Calculated properties

Calculations on trigonal ordered TiS₀.₄Se₁.₂Te₀.₄ (#156) with LDA yield a N(E) within ~0.4 eV of EF of 0.471 states/eV per atom.
With r²SCAN, we obtain for tetragonal CoIr₃ (#123) a N(E) within ~0.4 eV of EF of 1.056 states/eV per atom, a highest Γ-point phonon frequency of the simulation cell of 228.3 1/cm and a max. atomic spin moment ms of 1.951 Bohr magnetons.
With r2SCAN+SOC, we obtain for monoclinic In₃GaN₂SbAs (#8) a N(E) within ~0.4 eV of EF of 0.092 states/eV per atom.
Calculations on trigonal ordered SnMoS₀.₅Se₃.₅ (#156) with rMS-RPBEl yield a N(E) within ~0.4 eV of EF of 0.241 states/eV per atom.
Calculations on Pd4Mg3In5 (P-43m) with OFR2 yield a N(E) within ~0.4 eV of EF of 0.443 states/eV per atom.
With LDA, we obtain for rhombohedral ordered VSi₀.₇₅Ge₀.₂₅ (#146) a N(E) within ~0.4 eV of EF of 0.633 states/eV per atom.
With r²SCAN, we obtain for hexagonal Hf₃N (#182) a N(E) within ~0.4 eV of EF of 0.445 states/eV per atom.
Calculations on PtAu2Zn (Cmm2) with HSE06 yield a N(E) within ~0.4 eV of EF of 0.243 states/eV per atom.
Calculations on orthorhombic ordered LaPdZn₀.₅Hg₀.₅Ga₂ (#21) with HISS+SOC yield a N(E) within ~0.4 eV of EF of 0.450 states/eV per atom.
Calculations on Sc4HfZrCo6 (I4/mmm) with PBEsol yield a N(E) within ~0.4 eV of EF of 0.617 states/eV per atom, a degree of spin polarisation around EF of 14.58 % and a max. atomic spin moment ms of 0.592 Bohr magnetons.
With LDA, we obtain for monoclinic Hf₂TaVS₄Se₄ (#12) a N(E) within ~0.4 eV of EF of 0.418 states/eV per atom, a degree of spin polarisation around EF of 52.71 % and a max. atomic spin moment ms of 1.647 Bohr magnetons.
Calculations on orthorhombic In₄Ga₂P₃Bi₃ (#25) with optB88-vdW yield a N(E) within ~0.4 eV of EF of 0.126 states/eV per atom.
With N12, we obtain for tetragonal YZrZn₂ (#123) a N(E) within ~0.4 eV of EF of 0.773 states/eV per atom.
Calculations on CsCl-type PdCu with SCAN+rVV10 yield a N(E) within ~0.4 eV of EF of 1.054 states/eV per atom.
With HISS, we obtain for TaIrPtAl (R3m) (remark: doubtful: it relaxed to a cell whose proportions differ from the given one's by over 8%) a N(E) within ~0.4 eV of EF of 0.369 states/eV per atom.
With vdW-DF3-opt1, we obtain for ZnCu3O4 (Pm-3m) a N(E) within ~0.4 eV of EF of 0.539 states/eV per atom.
With r2SCAN+D3(BJ), we obtain for ZrNbN2 (C2/m) a N(E) within ~0.4 eV of EF of 0.425 states/eV per atom.
With SCAN, we obtain for NbIr3 (P63/mmc) a N(E) within ~0.4 eV of EF of 0.363 states/eV per atom.
With r2SCAN-L, we obtain for MgInZr8Au2 (I4/mmm) a N(E) within ~0.4 eV of EF of 0.854 states/eV per atom.
With HISS, we obtain for tetragonal ZrVRu₂ (#123) a N(E) within ~0.4 eV of EF of 0.389 states/eV per atom, a degree of spin polarisation around EF of 63.07 %, a highest Γ-point phonon frequency of the simulation cell of 272.6 1/cm, a max. atomic spin moment ms of 1.993 Bohr magnetons and a ΔH_mix relative to VRu (Pm-3m) and ZrRu (Pm-3m) of -40.81 meV atom⁻¹.
With r²SCAN, we obtain for tetragonal ZrRuIrIn (#119) a N(E) within ~0.4 eV of EF of 0.206 states/eV per atom and a highest Γ-point phonon frequency of the simulation cell of 230.7 1/cm.
With PBEsol, we obtain for tetragonal PtAl₅ (#140) a N(E) within ~0.4 eV of EF of 0.252 states/eV per atom.
With mBEEF, we obtain for orthorhombic Zr₂TaRu₆In₃ (#65) a N(E) within ~0.4 eV of EF of 0.453 states/eV per atom.
With OFR2, we obtain for tetragonal ordered In₀.₅Ga₀.₅Sb (#129) a N(E) within ~0.4 eV of EF of 0.388 states/eV per atom.
With r²SCAN, we obtain for FeCu5Pt2 (I4/mmm) (remark: not the ground state) a N(E) within ~0.4 eV of EF of 0.436 states/eV per atom, a degree of spin polarisation around EF of -42.46 %, a highest Γ-point phonon frequency of the simulation cell of 256.4 1/cm and a max. atomic spin moment ms of 3.277 Bohr magnetons.
With r2SCAN+D4, we obtain for orthorhombic BaAgGa₃ (#42) a N(E) within ~0.4 eV of EF of 0.400 states/eV per atom.
With PBEsol, we obtain for orthorhombic Sc₉Hf₂Zr (#71) (-1.5% uniaxial strain along [010]) a N(E) within ~0.4 eV of EF of 1.468 states/eV per atom, a strain energy per atom of 0.537 meV atom⁻¹ and a σ_uniaxial (tensile > 0) of -0.807 GPa.
Calculations on ZnHg5Te6 (I222) with r²SCAN yield a N(E) within ~0.4 eV of EF of 0.071 states/eV per atom.
With PBEsol, we obtain for tetragonal Nb₅Re (#123) a N(E) within ~0.4 eV of EF of 0.890 states/eV per atom and a highest Γ-point phonon frequency of the simulation cell of 247.2 1/cm.
With r²SCAN, we obtain for orthorhombic ScPtPdIn (#44) a N(E) within ~0.4 eV of EF of 0.461 states/eV per atom.
Calculations on Ge3As4 (P63/m) with r²SCAN yield a N(E) within ~0.4 eV of EF of 0.215 states/eV per atom.
Calculations on orthorhombic Ta₂W₂Ru (#69) with HSE06 yield a N(E) within ~0.4 eV of EF of 0.505 states/eV per atom.